## WF$_{6}$ adsorbed on OH-terminated amorphous Al$_{2}$O$_{3}$ (7.2 OH nm⁻²), adsorbed without dissociation, 0.90/nm²
ωB97M-V//r2SCAN+rVV10 results
remark: not checked against measurements; one small patch, and a learned potential made the glass; the surface is metastable, as it has a lower form; a bond of the surface opens
adsorption energy E$_{ads}$ (negative = exothermic): -1.43 eV

## HfO$_{2}$:Sm (Pca2₁, 6.25% cation-site substitution, 1.56% of O sites vacant for charge balance), σ = 0, Hf$_{30}$Sm$_{2}$O$_{63}$ SQS (one configuration), monodomain, direction 1 = longest axis, direction 3 = +P defined from the fluorite structure
HSE06 hybrid DFT results
remark: not checked against measurements
33 component of the piezoelectric strain tensor d: -1.8 pm/V
31 component of the piezoelectric strain tensor d: -3.9 pm/V
32 component of the piezoelectric strain tensor d: -1.7 pm/V
15 component of the piezoelectric strain tensor d: -4.1 pm/V
24 component of the piezoelectric strain tensor d: 5.4 pm/V
d$_{33,f}$ with in-plane substrate clamping, along c: -3.41 pm/V

## bare Cu(111) versus amorphous SiO2 with 4.1 OH per nm², initial uptake of tetrakis(ethylmethylamido)hafnium after the inhibitor 3-hexyne (100 Pa; a full layer wherever it stays), precursor at 10 Pa
transition-state theory on r2SCAN+rVV10 (no better than guessing on published processes) results
remark: this method missed its lab check on sticking probabilities; first steps on ideal surfaces, not a film's selectivity; one patch of a glass that a learned potential made; the slab has a lower form; this approach missed its lab check on selectivity; uptake on Cu(111) is rough; uptake on SiO2 may be too high
log10 of the relative uptake rate on Cu(111) versus SiO$_{2}$ at 250 °C: -14.9
log10 of the relative uptake rate on Cu(111) versus SiO$_{2}$ at 350 °C: -13.8

## O vacancy near the amorphous HfO$_{2}$/amorphous Al$_{2}$O$_{3}$ interface, 1.9 Å into the amorphous Al2O3 from interface 1, total charge +2, reaction: H in the O vacancy + H on a nearby anion → the vacancy + H2
r2SCAN + transition-state theory with a kT/h prefactor results
remark: one path at one site in one model; not checked against measurements
order of magnitude, log10(k/s⁻¹), of the forward rate with zero-point vibrational energy correction at 125 °C: 8.7
order of magnitude, log10(k/s⁻¹), of the forward rate with zero-point vibrational energy correction at 400 °C: 10.6

## Al/o-Hf$_{0.5}$Zr$_{0.5}$O$_{2}$/Al stack in short circuit ((001)-oriented Pca2_1 film, (111)-oriented metal), t$_{FE}$ = 8 cation layers, ordered alloy, Al (FCC) strained to match the FE, single domain, abrupt metal/FE interfaces, P = 0 for cubic fluorite
LDA on r2SCAN+rVV10 geometries results
remark: the same calculation in r2SCAN+rVV10 missed its lab check; the electrode is strained by up to 6.9%; includes any change in the interface's bonding
Δφ$_{Bn}$ on switching P from pointing toward the electrode to pointing away from it: -0.04 eV

## monoclinic ordered In$_{0.125}$Al$_{0.875}$N (Cm), Ru incorporated on the Al sublattice, ordered alloy, Wyckoff position 4b, coordinated by 4 N at an average distance of 1.90 Å
r2SCAN with HSE06 band edges results
zero-phonon energy for hole capture at a centre of charge 0: 2.61 eV
Franck-Condon shift d$_{FC}$ for capture of a hole by a center of charge 0: 0.68 eV
mean phonon energy E$_{ph}$ for capture of a hole by the 0 charge state: 75 meV
lower limit of the Huang-Rhys parameter for hole capture at q = 0: 9.1
classical nonradiative hole-trapping barrier (defect charge 0 before capture): 1.36 eV
spectral width of the emission at room temperature (h⁺ capture, initial q = 0): 0.56 eV

## bare CoSi$_{2}$(111) slab whose topmost trilayer is Si–Co–Si, surface Co atom (bonded to 7 Si, and to S of the adsorbate; 0.7 Å below the adsorbate-free surface's top heavy atom) beside reacted SOCl2 (split into OS (on Co and Si) and 2 × Cl (on Co and Si)), surface coverage 0.91 nm⁻²
PBEsol ΔSCF on r2SCAN+rVV10 geometries results
remark: its lab check passed, but had no case like this; its calibration, in a metal, may not carry over; other products may be lower
Co 2p3/2 core-level binding energy (CLBE, Fermi-level reference, aligned to one measured peak): 778.60 eV

## β-silicon nitride (P6$_{3}$/m), Pt incorporated on the Si sublattice, M$_{tot}$ = 1 μ_B at q = -1, M$_{tot}$ = 0 μ_B at q = -2
r2SCAN meta-GGA results
remark: the spin is unsure; such energies were too low in their lab check
vertical photoluminescence energy for electron capture at charge -1: 1.50 eV
vertical optical transition energy for electron ionization at q = -2: 3.27 eV
vertical luminescence energy for valence-band hole capture, initial defect charge -2: 1.71 eV
vertical hole photoionization energy of the defect in charge state -1: 3.49 eV

## an O vacancy near the interface of amorphous HfO2 on amorphous In3GaZn2O8, 6.4 Å into the amorphous In3GaZn2O8 from interface 1, at a site bonded to 1 Ga + 2 In + 1 Zn, Fermi level at the VBM of amorphous In3GaZn2O8, against O2 molecules
HISS results
remark: one site in one model; not checked against measurements
ΔH$_{f}$ (q = 0): 3.85 eV

## conversion of aqueous [Ga(H$_{3}$SiO$_{4}$)(H$_{2}$O)$_{5}$]²⁺ to [Ga(H$_{3}$SiO$_{4}$)$_{2}$(H$_{2}$O)$_{4}$]⁺ by uptake of H$_{3}$SiO$_{4}$⁻ and loss of H$_{2}$O, ligand, in any protonation state: silicate
LC-ωPBE-D3(BJ)/SMD//B3LYP-D4 with no outer waters results
remark: the same calculation in ωB97M-V/SMD missed its lab check; the method's mean absolute error on like measurements is 8.8 log units
binding constant expressed as log10 K at 25 °C: 17.0

## clean Co(0001) vs. amorphous SiO$_{2}$ with 4.1 OH/nm², initial uptake of MoCl5 after the inhibitor 3-hexyne (100 Pa; a layer with a one-molecule gap in each cell wherever it stays), precursor partial pressure 10 Pa
transition-state theory on r2SCAN+rVV10 (no better than guessing on published processes) results
remark: this method missed its lab check on sticking probabilities; first steps on ideal surfaces, not a film's selectivity; one patch of a glass that a learned potential made; the slab has a lower form; this approach missed its lab check on selectivity; uptake on Co(0001) may be too high; uptake on SiO2 may be too low
log10 of the relative uptake rate on Co(0001) versus SiO$_{2}$ at 250 °C: 1.0
log10 of the relative uptake rate on Co(0001) versus SiO$_{2}$ at 400 °C: 1.8
log10 of the relative uptake rate on Co(0001) versus SiO$_{2}$ at 550 °C: 2.2

## BPSG oxide with atomic ratios B/Si = 3/14 and P/Si = 2/14 (simulation cell Si$_{28}$B$_{6}$P$_{4}$O$_{75}$), reaction P-O + H2 → P-H + H-O of one molecule with one P-O bond, one scissile bond (1.56 Å, chosen for a low TS), attacked P center bound to 4 O, leaving-group O to 1 P and 1 Si at 152° to the scissile bond
r2SCAN on r2SCAN+rVV10 geometries results
remark: barely checked against measurements; the glass is a bond-switching model; other bonds change too; probably about 0.2 eV too low, to judge by coupled cluster on molecules; the highest of 3 saddles; the H passes by way of another atom; a higher saddle may lie on the way
transition-state energy relative to the gas-phase molecule and pristine glass: 1.75 eV
activation energy E$_{a}$ from the lowest-energy pre-reaction state at the bond: 1.36 eV